Computed values

CaGa2Al (Pnma), neutral Ga-on-Al antisite, 32-atom cell by PBEsol -> density of states within about 0.4 eV of the Fermi level 0.315 states/eV per atom
MgSc3Fe8 (R3m), neutral Mg-on-Sc antisite (next to 12 Fe, 1 Mg and 3 Sc), 36-atom cell, from the pure elements by r2SCAN -> formation energy 1.1 eV
Ca2InNi4Sb3 (C222), Sr_Ca center, 1 in 6 by r2SCAN+SOC (remark: doubtful: it includes the strain energy of another functional's geometry) -> substitution energy -0.1 eV
Ir3Rh (Pm-3m) by HSE03 -> density of states within about 0.2 eV of the Fermi level 0.873 states/eV per atom
CaTi2O4-type magnesium aluminate, Sb_Mg center, 1 in 10 by r2SCAN -> substitution energy 9.5 eV
ferrous pyrophosphate (P2_1/c), (010) facet, 9.8 Å film by GAM (remark: doubtful: it includes the strain energy of another functional's geometry) -> surface energy 0.4 J/m2
CaCl4Mn (P2/m), nanosheet, 1 layer by r2SCAN -> electron affinity 3.7 eV
FeNiAl2 (P4/mmm), Cu substituting for Ni, 1 in 8 by r2SCAN -> density of states within about 0.4 eV of the Fermi level 0.542 states/eV per atom
Co5Ga6Ni, slab model of the (010) surface, about 12 Å thick ({110} on the underlying cubic axes) by mBEEF (remark: doubtful) -> work function 4.5 eV
AlInSi2Sr3 (Imm2), (010) facet, 11.9 Å film by r2SCAN+SOC -> density of states within about 0.2 eV of the Fermi level 0.407 states/eV per atom
Ge3Si2Sn (Pm), neutral V_Sn center (site 1 of 2), 24-atom cell, from the pure elements by r2SCAN (remark: doubtful: it includes the strain energy of another functional's geometry) -> formation energy 2.5 eV
Cu2Rb2S4Zr (C2/m) by HSE06 -> computed band gap 0.9 eV
Ge8Pd5Pt (P2/m) by MACE-MPA-0 (machine-learned potential) -> volume 18 Å³/atom
Be2F8K2Sr (R-3m), Mg_Be center, 1 in 8 by r2SCAN+D3(BJ) -> computed widest gap near the Fermi level 8.107 eV, computed gap between filled and empty levels 8.107 eV
GeSc2Te4 (C2/m), Pb_Ge center, 1 in 5 by PET-MAD-S 1.6 (machine-learned potential) -> substitution energy -0.8 eV
Co3Fe4 (I4/mmm), (100) facet, 7.0 Å film by PBEsol -> net magnetic moment 2.3 μB/atom
AlCu8 (I4/mmm), (110) facet, 10.8 Å film by TM (remark: doubtful) -> density of states within about 0.2 eV of the Fermi level 0.398 states/eV per atom
GaNiTa (P-62m) by HSE06 -> computed band gap 0.0 eV
Co3Cu5Ni2 (P3m1), Fe_Cu center (site 1 of 5), 5% Fe by r2SCAN -> density of states within about 0.4 eV of the Fermi level 0.697 states/eV per atom, spin polarisation near the Fermi level -56.33 %, net spin moment of the cell 29.59 μB, largest spin moment on one atom 3.058 μB
CoNi2Si4V2 (P3m1), neutral Vac_Ni center (next to 7 Si and 1 V), 36-atom cell by mBEEF (remark: doubtful: the cells may be in different spin or electronic states, so their differences needn't come from the stated change) -> spin polarisation near the Fermi level 17.52 %, net spin moment of the cell 7.321 μB, largest spin moment on one atom 1.894 μB
MgHf2In3 (P4/mmm) by r2SCAN -> volume 22 Å³/atom
AgPdS4 (P2/c) by MACE-MPA-0 (machine-learned potential) (remark: doubtful: it relaxed to a cell whose proportions differ from the given one's by over 8%; without LO-TO splitting) -> highest zone-center phonon frequency 427 cm-1
MgSe4TeZn4 (Imm2), (010) facet, 8.2 Å film by HSE06 -> mean distance to the nearest neighbour 2.455 Å, distance between the film's outermost nuclei 6.767 Å, shortest distance between two atoms 2.406 Å
CuPt2Sc4Zn (R-3m), (11-20) facet, 6.9 Å film by PBEsol -> surface energy 1.4 J/m2
LiNbO2 (R3m), (11-20) surface, 10.1 Å film by PBEsol -> electron affinity 2.8 eV
BiPS (P1) by r2SCAN+rVV10 (remark: doubtful: the cells may differ in a second way, such as a distortion that only some of them made, so their differences needn't come from the stated change) -> volume 25 Å³/atom
Ti3S4Se2 (P3m1), neutral S vacancy (site 4 of 4), 36-atom cell by optB88-vdW -> density of states within about 0.4 eV of the Fermi level 0.475 states/eV per atom
As5In8N3 (I-4m2), neutral V_As center (site 1 of 2), 32-atom cell, from the pure elements by HSE06 (remark: doubtful: it includes the strain energy of another functional's geometry) -> formation energy 1.5 eV
InN8Sc5Y2 (P4/mmm), neutral V_Sc center (site 1 of 2), 32-atom cell by LDA (remark: doubtful: the moment doesn't fit the electron count, so bands are partly filled on this k-mesh) -> net spin moment of the cell 0.573 μB, largest spin moment on one atom 0.070 μB
Cu3Pt (Fmmm) by mBEEF -> volume 12 Å³/atom
ordered InAs0.75Sb0.25 (Pmm2), neutral F_i center, 32-atom cell, from the pure elements by r2SCAN -> formation energy -2.6 eV
Ni5Pt4, slab model of the (100) surface, about 8 Å thick ({110} on the underlying cubic axes), with Fe for the outermost Ni by HSE06 (remark: doubtful: the cells may be in different spin or electronic states, so their differences needn't come from the stated change) -> net magnetic moment 1.2 μB/atom